Calculated properties

crystal; symmetry; theory; reflectance trough wavelength [nm]; minimum reflectance of the dip [%]
Sc3PdN; Pm-3m; r2SCAN; 740; 29
Hf3Ni12Sn; P4/mmm; r2SCAN; 450; 54
Ti2V5Mo4; C2/m; r2SCAN; 390; 54
Y7Ir2Se2; Imm2; r2SCAN; 490; 34
tetragonal SnIn4Te5; I4/mmm, No. 139; r2SCAN+rVV10; 740; 31
rhombohedral InHg; R-3m, No. 166; r2SCAN; 560; 69
tetragonal IrNi2Fe5; I4/mmm, No. 139; r2SCAN; 430; 50
cubic ZnAuCuMn; F-43m, No. 216; r2SCAN; 470; 32